DFT results

amorphous SiO2 film surface with an areal OH density of 4.1/nm², reaction RuCpEt(CO)2 → Ru(C5H5)Et(CO)* + CO (RuCpEt(CO)2 = dicarbonyl(cyclopentadienyl)(ethyl)ruthenium) at a full inhibitor layer of acetic acid (bound by AcOH + OH* → C2H3O2* + H2O; 3.4 per nm²), less one molecule per cell,, 1.45 nm² cell
functional: r2SCAN+rVV10
remark: not checked against measurements; an unconfirmed saddle; one patch of a glass that a learned potential made; the slab has a lower form
transition-state energy (relative to the separated reactants): 1.63 eV
activation barrier (from the adsorbed state): 2.38 eV
shift of the transition-state energy by the inhibitor (inhibited less uninhibited surface, each at its best site): 0.29 eV

clean TiN(100) surface, reaction [C4H9S]* + GaCl3 → Cl* + [C4H9S]GaCl2 at a full inhibitor layer of butanethiol (bound by BuSH → C4H9S* + ½ H2; 5.6 per nm²), less one molecule per cell,, 1.78 nm² cell
functional: r2SCAN+rVV10
remark: not checked against measurements; from a constrained structure, not a true saddle; the reference layer relaxed to a lower form; the top may be a constrained point on the way into the layer
transition-state energy (relative to the separated reactants): 0.02 eV

bare ruthenium(10-10), reaction HfCl4 → HfCl4* (between the inhibitors) at a full inhibitor layer of (dimethylamino)trimethylsilane (bound by SiMe3(NMe2) → SiC5H14N* + ½ H2; 2.2 per nm²), 0.92 nm² cell
functional: r2SCAN+rVV10
remark: not checked against measurements; r2SCAN+rVV10's magnetism here may be an artefact; the top may be a constrained point on the way into the layer
transition-state energy (relative to the separated reactants): -0.51 eV
activation barrier (from the adsorbed state): 0.43 eV

bare W(110), reaction [C8H18O3P]H* + HfCl4 → [C8H18O3P]HfCl3* + HCl at a full inhibitor layer of octylphosphonic acid (bound by OctPO3H2 → PC8H18O3* + ½ H2; 5.4 per nm²), 1.48 nm² cell
functional: r2SCAN+rVV10
remark: not checked against measurements; from a constrained structure, not a true saddle
transition-state energy (relative to the separated reactants): 3.90 eV
activation barrier (from the adsorbed state): 4.37 eV

amorphous HfO2 film surface with an areal OH density of 6.7/nm², reaction O-H* + Hf(NO3)4 → O-Hf(NO3)3* + HNO3 at a full inhibitor layer of acetic acid (bound by AcOH + OH* → C2H3O2* + H2O; 6.7 per nm²), less one molecule per cell,, 1.19 nm² cell
functional: r2SCAN+rVV10
remark: not checked against measurements; a surface atom is drawn up, over an unknown barrier; from a constrained structure, not a true saddle; one patch of a glass that a learned potential made
transition-state energy (relative to the separated reactants): -0.43 eV
activation barrier (from the adsorbed state): 1.21 eV
shift of the transition-state energy by the inhibitor (inhibited less uninhibited surface, each at its best site): 1.14 eV

bare copper(111), reaction Hf(OiPr)4 → Hf(OiPr)3* + OiPr* (Hf(OiPr)4 = tetraisopropoxohafnium) at a full inhibitor layer of acetic acid (bound by AcOH → C2H3O2* + ½ H2; 6.7 per nm²), 1.48 nm² cell
functional: rev-vdW-DF2//r2SCAN+rVV10
remark: not checked against measurements; a higher saddle may lie on the way; a surface atom is drawn up, over an unknown barrier; from a constrained structure, not a true saddle; the inhibitors move aside, over an unknown barrier
transition-state energy (relative to the separated reactants): 1.88 eV
activation barrier (from the adsorbed state): 2.55 eV
shift of the transition-state energy by the inhibitor (inhibited less uninhibited surface, each at its best site): 2.67 eV